DFT results

Q: What does PW91 give for CrSi2 in Fm-3m?
A: The magnetic moment is 0.82 μB/atom.